Computed values

According to r2SCAN with spin–orbit coupling, Sr3Ce2HfAs6 (C2/m) has a SO split-off energy of 0.080 eV, a VB spin splitting of 0.00 meV, a valence-band spin-splitting strength αv of 0.00 eV Å, a spin-splitting energy ΔE (CB) of 0.00 meV and a k-linear conduction-band spin-splitting coefficient of 0.00 eV Å. According to r2SCAN with spin–orbit coupling, ordered Hf₀.₅Zr₀.₅PdSn (Pm) has a SO split-off energy of 0.062 eV, a VB spin splitting of 11 meV, a spin-splitting energy ΔE (CB) of 0.00 meV and a k-linear conduction-band spin-splitting coefficient of 0.08 eV Å. According to r2SCAN with spin–orbit coupling, cesium lanthanum sulfide (CsLaS₂) (R3̄m) has a SO split-off energy of 0.12 eV, a VB spin splitting of 0.00 meV, a valence-band spin-splitting strength αv of 0.00 eV Å, a spin-splitting energy ΔE (CB) of 0.00 meV and a k-linear conduction-band spin-splitting coefficient of 0.00 eV Å. At the r2SCAN with spin–orbit coupling level, Fr3IrF6 (C2/m) shows a SO split-off energy of 0.75 eV, a VB spin splitting of 0.00 meV, a valence-band spin-splitting strength αv of 0.00 eV Å, a spin-splitting energy ΔE (CB) of 0.00 meV and a k-linear conduction-band spin-splitting coefficient of 0.00 eV Å. At the r2SCAN with spin–orbit coupling level, barium thorium zirconium arsenide (Ba₃Th₂ZrAs₆) (C2/m) shows a SO split-off energy of 0.28 eV, a VB spin splitting of 0.00 meV, a valence-band spin-splitting strength αv of 0.00 eV Å, a spin-splitting energy ΔE (CB) of 0.00 meV and a k-linear conduction-band spin-splitting coefficient of 0.00 eV Å. At the r2SCAN with spin–orbit coupling level, Cu2ICl (I-42d) shows a SO split-off energy of 0.13 eV, a VB spin splitting of 9 meV, a valence-band spin-splitting strength αv of 0.09 eV Å and a spin-splitting energy ΔE (CB) of 0.00 meV. At the r2SCAN with spin–orbit coupling level, Li₉NS₃ (Pm3̄m) shows a SO split-off energy of 0.029 eV, a VB spin splitting of 0.00 meV, a valence-band spin-splitting strength αv of 0.00 eV Å, a spin-splitting energy ΔE (CB) of 0.00 meV and a k-linear conduction-band spin-splitting coefficient of 0.00 eV Å. At the r2SCAN with spin–orbit coupling level, potassium strontium actinium selenide (KSr₂AcSe₄) (P2/m) shows a SO split-off energy of 0.32 eV, a VB spin splitting of 0.00 meV, a valence-band spin-splitting strength αv of 0.00 eV Å, a spin-splitting energy ΔE (CB) of 0.00 meV and a k-linear conduction-band spin-splitting coefficient of 0.00 eV Å.